Computed values

| Formula | Case | Theory | Remark | Result |
|---|---|---|---|---|
| a-SiO2 with 4.1 F atoms/nm² | etch step (*O)3SiF + FNO(g) → (*O)2SiF2 + *ONO (FNO breaking the Si-O back bond), central Si with r(Si–F) = 1.56 Å and r(Si–O) = 1.61, 1.62, 1.64 Å before reaction, scissile bond 1.64 Å, A_cell = 1.45 nm² | transition-state theory on HSE06-D3(BJ)//r²SCAN+rVV10 with a ωB97M-V cluster correction | r2SCAN+rVV10 missed its lab check on barriers; a lower path may exist; one patch of a glass that a learned potential made; one site of one small amorphous model; the surface is metastable, as it has a lower form | log10 of the elementary-step rate per free surface site in s⁻¹ from the gas at p = 1 Torr and T = 25 °C -7.9; log10 of the elementary-step rate per free surface site in s⁻¹ from the gas at p = 1 Torr and T = 250 °C -4.0; log10 of the elementary-step rate per free surface site in s⁻¹ from the gas at p = 1 Torr and T = 600 °C -1.7; common logarithm of the rate coefficient in s⁻¹ for crossing the barrier from the adsorbed state at 25 °C -0.2; common logarithm of the rate coefficient in s⁻¹ for crossing the barrier from the adsorbed state at 250 °C 5.1 |
| slab of Ge(110) whose top-layer atoms are each capped with one H | etch step (*Ge)(*GeH)2Ge(OH) + H2O(g) → (*Ge)(*GeH)Ge(OH)2 + *GeH2 (H2O breaking the Ge-Ge chain bond), cell area 1.36 nm² | transition-state theory on HSE06-D3(BJ)//r²SCAN+rVV10 with a ωB97M-V cluster correction | r2SCAN+rVV10 missed its lab check on barriers | log10 of the elementary-step rate per free surface site in s⁻¹ from the gas at p = 1 Torr and T = 25 °C -29.2; log10 of the elementary-step rate per free surface site in s⁻¹ from the gas at p = 1 Torr and T = 250 °C -15.9; log10 of the elementary-step rate per free surface site in s⁻¹ from the gas at p = 1 Torr and T = 600 °C -8.7; common logarithm of the rate coefficient in s⁻¹ for crossing the barrier from the adsorbed state at 25 °C -25.1; common logarithm of the rate coefficient in s⁻¹ for crossing the barrier from the adsorbed state at 250 °C -9.8; common logarithm of the rate coefficient in s⁻¹ for crossing the barrier from the adsorbed state at 600 °C -1.7 |
| (0001)-oriented β-Si3N4 covered by NH2 and NH species at respective areal densities of 6.0 and 6.0 per nm² | etch step (*N)SiF3 + Cl2(g) → *NCl + SiClF3(g) (Cl2 breaking the last Si-N back bond; once the site has reacted with 2 HF; the site also has a dative bond), cell area 1.50 nm² | transition-state theory on rev-vdW-DF2//r²SCAN+rVV10 | r2SCAN+rVV10 missed its lab check on barriers; a higher saddle may lie on the way; a lower path may exist; other bonds change too; the reference surface relaxed to a lower form | log10 of the elementary-step rate per free surface site in s⁻¹ from the gas at p = 1 Torr and T = 25 °C -10.4; log10 of the elementary-step rate per free surface site in s⁻¹ from the gas at p = 1 Torr and T = 250 °C -5.0; log10 of the elementary-step rate per free surface site in s⁻¹ from the gas at p = 1 Torr and T = 600 °C -2.0; common logarithm of the rate coefficient in s⁻¹ for crossing the barrier from the adsorbed state at 25 °C -6.2; common logarithm of the rate coefficient in s⁻¹ for crossing the barrier from the adsorbed state at 250 °C 1.5; common logarithm of the rate coefficient in s⁻¹ for crossing the barrier from the adsorbed state at 600 °C 5.6 |
| clean Si(111)-(2×2) with adatoms | reaction SiH2Br2(g) → SiH2Br* + Br* (dissociative adsorption; SiH2Br goes to the Si rest atom and Br to the Si adatom) at an adatom and the nearest rest atom (bare Si and bare Si), 1.54 nm² supercell | transition-state theory on HSE06-D3(BJ)//r²SCAN+rVV10 | r2SCAN+rVV10 missed its lab check on barriers; a lower path may exist | common logarithm of the barrier-crossing frequency per free site, in s⁻¹, from the gas at 1 Torr and 400 °C 3.2; common logarithm of the barrier-crossing frequency per free site, in s⁻¹, from the gas at 1 Torr and 600 °C 2.9; common logarithm of the barrier-crossing frequency per free site, in s⁻¹, from the gas at 1 Torr and 800 °C 2.7; common logarithm of the barrier-crossing frequency per free site, in s⁻¹, from the gas at 1 Torr and 1000 °C 2.6; log10 of the rate coefficient in s⁻¹ for crossing the barrier out of the adsorbed state at 400 °C 9.7; log10 of the rate coefficient in s⁻¹ for crossing the barrier out of the adsorbed state at 600 °C 10.3 |